Calculated properties

| Formula | Symmetry | Method | Width of the energy range where the principal components of Re ε differ in sign [eV] | Mean imaginary dielectric constant ε₂ due to interband transitions at wavelengths of 800 to 2500 nm |
|---|---|---|---|---|
| tungsten molybdenum silicide (WMoSi4) | C2/m | r2SCAN | 0.00 | 3.5 |
| Mg-Co-Al compound MgCo3Al2 | P4/mmm | r2SCAN | 0.00 | 24 |
| Mg-Zn-In compound Mg3ZnIn3 | Cmmm | r2SCAN | 0.00 | 67 |
| Mg-In-Ga compound Mg6InGa | P4/mmm | r2SCAN | 0.00 | 42 |
| Sr2PdIn7 | P-4m2 | r2SCAN | 0.00 | 29 |
| Ni8B2As | C2/m | r2SCAN | 0.00 | 45 |
| Zr-Rh compound Zr5Rh3 | P63/mcm | r2SCAN | 0.00 | 48 |
| Ag-In-Sn compound AgIn4Sn | Fddd | r2SCAN | 0.00 | 74 |
| NiPtP | P21/m | r2SCAN | 0.00 | 27 |
| Y-Cu-Ga compound Y5CuGa4 | P4/mmm | r2SCAN | 0.00 | 30 |
| Sc-Pd-Cu-Al compound Sc4Pd2CuAl | R-3m | r2SCAN | 0.00 | 34 |
| MgAg6In | Amm2 | r2SCAN | 0.00 | 36 |
| Ag-In compound Ag2In5 | I4/mmm | r2SCAN | 0.00 | 79 |
| Sr-Ca-Rh compound Sr2CaRh | Cmcm | r2SCAN+rVV10 | 0.00 | 26 |
| Sr-Mg-Ag-Zn compound SrMg2Ag4Zn | R-3m | r2SCAN | 0.00 | 32 |
| Ba2SrAu3 | P-3m1 | r2SCAN | 0.00 | 11 |
| magnesium nickel phosphide (MgNi5P) | P4/mmm | r2SCAN | 0.00 | 44 |
| strontium lanthanum aluminum oxide (SrLa2AlO) | P4/mmm | r2SCAN+rVV10 | 0.00 | 26 |
| Ca-Rh-Zn compound Ca3Rh2Zn9 | Immm | r2SCAN | 0.00 | 48 |
| Ta-Co-Rh compound Ta4CoRh | P4/mcc | r2SCAN | 0.00 | 59 |
| Mg-Ga-Al compound Mg3Ga4Al4 | Immm | r2SCAN | 0.00 | 66 |
| calcium scandium gallium oxide (CaSc2GaO) | P4/mmm | r2SCAN | 0.04 | 12 |
| La-Mg-Pd compound La3MgPd8 | R3m | r2SCAN | 0.00 | 41 |
| Ag-Ga-Al compound Ag6Ga3Al2 | R-3m | r2SCAN | 0.00 | 38 |